When La5YCl6 (Cm) is calculated with SevenNet-l3i5 (machine-learned potential) (remark: doubtful: it includes the strain energy of another functional's geometry), the formation energy per atom is -1.5 eV/atom. We ran LDA (VWN) on rhombohedral SrSnF6 (R-3, #148) and found that its computed bandgap energy is 5.5 eV. We ran MACE-MPA-0 (machine-learned potential) on FePt2Ni (P4/mmm) and found that its frequency of the lowest Γ-point optical mode (negative values denote imaginary frequencies) is 104.9 cm⁻¹. When cubic SrCa3Cu (Pm-3m, #221) is calculated with DFT (PBEsol), the bulk elastic modulus is 22 GPa. When tetragonal Pd2AuZn3 (P4/mmm, #123) (+0.5% biaxial strain in the (001) plane) is calculated with PET-OMAD-S (machine-learned potential), the E_strain is 0.163 meV/atom and the mean in-plane normal stress in the tension-positive convention is 0.361 GPa. We ran GAM on hexagonal CsAlSi (P-6m2, #187) (remark: without LO-TO splitting) and found that its top zone-centre optical mode is 424 cm⁻¹. We ran MACE-MPA-0 (machine-learned potential) on rhombohedral GeSn8C (R3m, #160) and found that its atomic volume is 30 A^3/atom. When hexagonal Ru5Ir (P-62m, #189) is calculated with HSE06 hybrid DFT, the formation energy per atom is 0.0 eV/atom. When tetragonal RuWCN (I4_1md, #109) is calculated with DFT (PBEsol), the average DOS within approximately ±0.2 eV of the Fermi level is 0.632 states/eV per atom. We ran DFT-LDA on RbPbI3 (I4/mcm) (remark: doubtful: it includes the strain energy of another functional's geometry) and found that its formation energy per atom is -1.2 eV/atom. We ran SevenNet-l3i5 (machine-learned potential) on monoclinic MgHg3S2Te2 (Pm, #6) (+0.8% biaxial strain in the (001) plane) and found that its atomic volume is 31 A^3/atom. When TiMo3 (P4/mmm) is calculated with PET-OMAD-S (machine-learned potential), the atomic volume is 15 A^3/atom.